First-principles data

Within r²SCAN, CoRh3Ir2P3 [P4/nmm, tetragonal] is found to have a volume of 13.6 Å³/atom.
Within r²SCAN, LiVO3·H2O [P21, monoclinic] is found to have a density of 2.64 g/cm³, an energy above competing phases of 32 meV/atom and a cohesive energy of 4.73 eV/atom.
Within our DFT code (PBEsol), HfO2: monoclinic HfO2 with 1 C and 2 N added, and 2 O removed, structure be5a1a is found to have an energy from the start of -0.44 eV.
The (0001) surface of Ca4Al3Si3 [P-3m1] was studied in r²SCAN, where its work function equals 2.98 eV.
KScSeS [P3m1, trigonal] was studied in r2SCAN+rVV10, where its volume equals 24.4 Å³/atom.
the Be-doped Ga22In14N36 layer with a thickness of 15 nm was studied in HSE06 configuration-coordinate curves, where its barrier to electron capture equals 0.116 eV.
GeTa2Se2 [R3m] was studied in r2SCAN+rVV10, where its volume equals 19.7 Å³/atom.
Within VASP (PBEsol), Ge, doped with 10^19.7 cm⁻³ Ga, grown at 900 °C with 10^−2.5 bar of hydrogen is found to have a log10 of the holes per cm³ of 19.70, an acceptor level of 0.00790 eV, a log10 of the compensating charge per cm³ of 12.94 and a supersaturation of -0.849 eV.
K3Ag3Bi2 [R-3m, rhombohedral] was studied in r2SCAN+rVV10, where its volume equals 31.0 Å³/atom.
Ca4Bi2Te [Cc] was studied in r2SCAN+rVV10, where its density equals 5.38 g/cm³, its energy above competing phases equals -14 meV/atom and its cohesive energy equals 3.67 eV/atom.
CaScPd2 [Fm-3m, cubic] was studied in GGA-PBE, where its magnetic moment equals 0.00 μB/atom.
Within GGA-PBEsol, Sc2Pd2Pb [P4/mbm, tetragonal] is found to have a formation energy of -0.79 eV/atom.
Within our DFT code (PBEsol), Si: silicon with 1 As and 1 C added, and 3 Si removed, structure f17f98 is found to have an energy from the start of 0.15 eV.
LaTe3 (lanthanum tritelluride) [P21/m, monoclinic] was studied in rev-vdW-DF2, where its density equals 6.15 g/cm³ and its states at Fermi level equals 0.781 per eV per atom. Experiment gives LaTe3 (orthorhombic (pseudotetragonal), Cmcm) a density of 6.88 g/cm³.
SnS grown at 300 °C and anion share 1 with Na and Pb doping concentrations of 10^20 and 10^19.4 cm⁻³ was studied in VASP (PBEsol with hybrid band edges), where its log10 of the holes per cm³ equals 20.00, its log10 of the compensating charge per cm³ equals 14.31, its log10 of the solubility per cm³ equals 19.71 and its supersaturation equals 0.0873 eV.
the (0001) TaAlB4 surface [P6/mmm, hexagonal] was studied in r²SCAN, where its work function equals 4.92 eV.
Within GGA-PBE, the (010) AcPt surface [Cmcm, orthorhombic] is found to have a surface energy of 0.70 J/m2.
Ti2MoAl [P4/mmm, tetragonal] was studied in r²SCAN, where its magnetic moment equals 0.00 μB/atom.
Within Quantum ESPRESSO (PBE, equivalent core), the H3CO-Si-Si-F surface dimer (ε = +1%) is found to have a Si 2p shift of the left atom of 0.74 eV and a Si 2p shift of the right atom of 0.98 eV.
Within the study of doping limits (r2SCAN, against HSE06's band edges), P-phase sodium niobate is found to have a n-type doping limit below the conduction-band bottom of -0.40 eV and a p-type doping limit above the valence-band top of 1.71 eV.
Within r²SCAN, Ba2PbHfO6 [Fm-3m] is found to have a density of 8.30 g/cm³, an energy above competing phases of 0 meV/atom and a cohesive energy of 5.81 eV/atom.
10^15 cm⁻³ N-doped Cu2O from growth at 700 °C and anion share 1 was studied in our DFT code (r2SCAN), where its log10 of the holes per cm³ equals 19.39, its log10 of the compensating charge per cm³ equals 14.71 and its supersaturation equals -0.176 eV.
NbCoAs [Pnma, orthorhombic] was studied in r²SCAN, where its theoretical band gap equals 0.00 eV.
Within PET-MAD, by classical dynamics, Cs2HfF6 (cesium hexafluorohafnate) [P-3m1, trigonal] (element: F, temperature: 800, vacancies: 0) (remark: an upper limit) is found to have a log10 of F's tracer diffusion coefficient (or its upper limit) at 800 K in the perfect crystal, in dynamics under a universal potential of -8.32 cm²/s and a log10 of F's ionic conductivity (or its upper limit) at 800 K in the perfect crystal, in dynamics under a universal potential of -3.47 S/cm.